P21/c ZrO2 doped with 6.25% Si on cation sites, the dopants filling adjacent cation planes in turn perpendicular to the b axis of the polar phase, supercell of Zr30Si2O64, σij = 0 for all components / r²SCAN+rVV10 (remark: the monoclinic phase is strongly distorted) / average Z*_Born(Si): 4.27 e / average Z*_Born(Zr): 5.26 e / average Z*_Born(O): -2.60 e
monoclinic (P21/c) Hf0.5Zr0.5O2 with Si on 6.25% of the cation sites, clamped to the polar phase's (111) plane at +3% biaxial strain, in its own lowest orientation, one quasi-random Hf15Zr15Si2O64 cell / r²SCAN+rVV10 / average Z*_Born(Si): 4.24 e / average Z*_Born(Hf): 5.16 e / average Z*_Born(Zr): 5.26 e / average Z*_Born(O): -2.57 e
polar orthorhombic Hf0.5Zr0.5O2 containing Si on 6.25% of cation sites and uncompensated V_O on 3.12% of O sites, unstressed, disorder represented by a single Hf15Zr15Si2O62 quasirandom cell / r²SCAN+rVV10 (remark: the polar phase is strongly distorted) / average Z*_Born(Si): 3.16 e / average Z*_Born(Hf): 5.31 e / average Z*_Born(Zr): 5.21 e / average Z*_Born(O): -2.65 e
t-phase ZrO2 (space group P42/nmc) with 12.5 cation% Si, unstressed, disorder represented by a single Zr28Si4O64 quasirandom cell / r²SCAN+rVV10 (remark: the tetragonal cell is distorted, and is tetragonal only on average) / average Z*_Born(Si): 3.88 e / average Z*_Born(Zr): 5.34 e / average Z*_Born(O): -2.58 e
HfO2:(Si,Ce) in the polar Pca2₁ phase, on 6.25% and 6.25% of cation sites respectively, unstressed, disorder represented by a single Hf28Si2Ce2O64 quasirandom cell / r²SCAN+rVV10 / average Z*_Born(Si): 3.93 e / average Z*_Born(Hf): 5.21 e / average Z*_Born(Ce): 5.52 e / average Z*_Born(O): -2.57 e